{"compound": "Zr₄GaSb", "space_group": "P4/mcc", "method": "DFT-r2SCAN", "zirconium 4d occupation number per atom": 3.1, "centre of gravity of the occupied Zr 4d states with respect to the Fermi energy [eV]": -1.33, "gallium 4s occupation number per atom": 1.1, "centre of gravity of the occupied Ga 4s states with respect to the Fermi energy [eV]": -6.44, "gallium 4p occupation number per atom": 2.5, "centre of gravity of the occupied Ga 4p states with respect to the Fermi energy [eV]": -2.07}
{"compound": "Mg₃Zn₂Ga₄", "space_group": "C2/m", "method": "DFT-r2SCAN", "Fermi-level density of states [per eV per atom]": 0.25}
{"compound": "BiSb₂", "space_group": "C2/m", "method": "r2SCAN+rVV10", "imaginary part of the interband dielectric function at 3 eV": 26, "imaginary part of the interband dielectric function at 5 eV": 6.0}
{"compound": "LaIr₄Ga₆", "space_group": "P6̄m2", "method": "DFT-r2SCAN", "average QTAIM atomic volume of La [Å^3]": 20.5, "average QTAIM atomic volume of Ir [Å^3]": 21.6, "average QTAIM atomic volume of Ga [Å^3]": 12.9}
{"compound": "Tl₅Ce₂Br₁₂", "space_group": "C2/m", "method": "r2SCAN+U", "magnetisation μ0M [T]": 0.047}
{"compound": "Sr2Re6S11", "space_group": "R-3c", "method": "DFT-HSE06", "calculated Eg (direct) [eV]": 2.23, "calculated SOC-corrected band gap [eV]": 1.99, "calculated Eg^dir (with SOC) [eV]": 2.04}
{"compound": "CaSc4Ag5", "space_group": "P4/mmm", "method": "DFT-r2SCAN", "plasma frequency ωp [eV]": 4.33, "square root of the mean-square Fermi velocity [×10⁵ m/s]": 4.70, "ρλ [×10⁻¹⁶ Ω m²]": 13.0, "minimum unscreened plasma frequency [eV]": 3.27, "maximum plasma energy ħω_p [eV]": 4.77, "resistivity–mean free path product along the best axis [×10⁻¹⁶ Ω m²]": 11.1}
{"compound": "Cs₄RbH₅", "space_group": "R3̄m", "method": "r2SCAN+rVV10", "energy above the ground-state hull [meV atom⁻¹]": 8, "E_coh [eV atom⁻¹]": 1.85, "ρ [g/cm^3]": 3.44}
{"compound": "Cs₂SiF₆", "space_group": "Fm3̄m", "method": "DFT-HSE06", "calculated band gap [eV]": 9.33}
{"compound": "Rb2HgNpBr6", "space_group": "R3", "method": "r2SCAN+U", "neptunium 5f band centre (filled states only, valence band top at zero) [eV]": -1.61, "bromine 4p occupation number per atom": 5.4, "bromine 4p band centre (filled states only, valence band top at zero) [eV]": -1.88}
{"compound": "Na₃AlS₃", "space_group": "P2₁/c", "method": "DFT-r2SCAN", "electron effective mass along b [m_e]": 0.32, "effective electron mass at 23° to the [101] direction [m_e]": 0.33, "effective electron mass at 18° to the [101̄] direction [m_e]": 0.34}
{"compound": "RbZnO", "space_group": "Immm", "method": "r2SCAN+rVV10 shifted to the HSE06 gap", "RI (long-wavelength limit)": 1.87, "electronic contribution to the dielectric constant": 3.48, "index of refraction at 589 nm": 1.92, "optical birefringence (λ → ∞)": 0.115, "birefringence at 589 nm": 0.181, "direct absorption edge (α = 1 μm⁻¹) [eV]": 1.86}